| Formula | Symmetry | Method | Result |
|---|---|---|---|
| B<sub>4</sub>NiPr | I4/mmm, no. 139 | r²SCAN | elastic constant (C11) 368 GPa; elastic constant (C12) 108 GPa; elastic constant (C13) 69.5 GPa; elastic constant (C33) 462 GPa; elastic constant (C44) 140 GPa; elastic constant (C66) 163 GPa |
| HfMgS<sub>4</sub>Sc | Imma, no. 74 | r²SCAN | elastic constant (C44) 34.9 GPa; elastic constant (C55) 34.8 GPa; elastic constant (C66) 18.4 GPa |
| La<sub>6</sub>MgSn | P4/mmm, no. 123 | r²SCAN | elastic constant (C11) 53.6 GPa; elastic constant (C12) 24.8 GPa; elastic constant (C13) 25.7 GPa; elastic constant (C33) 49.9 GPa; elastic constant (C44) 21.4 GPa; elastic constant (C66) 23.6 GPa |
| C<sub>6</sub>H<sub>9</sub>Br<sub>2</sub>IN<sub>2</sub> | P-1, no. 2 | r2SCAN+rVV10 | elastic constant (C24) 2.6 GPa; elastic constant (C25) 1.4 GPa; elastic constant (C26) 3.7 GPa; elastic constant (C34) -1.7 GPa; elastic constant (C35) -2.6 GPa; elastic constant (C36) 0.3 GPa |
| CoHf<sub>4</sub>Ru<sub>3</sub> | Pmmm, no. 47 | r²SCAN | elastic constant (C44) 87.6 GPa; elastic constant (C55) 84.5 GPa; elastic constant (C66) 85.2 GPa |
| YMoN3 | C2/c | r²SCAN | elastic constant (C44) 35.9 GPa; elastic constant (C55) 45.8 GPa; elastic constant (C66) 51.2 GPa; elastic constant (C15) 35.5 GPa; elastic constant (C25) 29.5 GPa; elastic constant (C35) 38.0 GPa |
| YAgIn5 | P4/mmm | r²SCAN | elastic constant (C11) 91.1 GPa; elastic constant (C12) 30.2 GPa; elastic constant (C13) 50.7 GPa; elastic constant (C33) 86.6 GPa; elastic constant (C44) 16.0 GPa; elastic constant (C66) 18.3 GPa |
| Zr2ZnSi2 | C2/m | r²SCAN | elastic constant (C11) 251 GPa; elastic constant (C12) 89.7 GPa; elastic constant (C13) 56.1 GPa; elastic constant (C22) 235 GPa; elastic constant (C23) 104 GPa; elastic constant (C33) 268 GPa |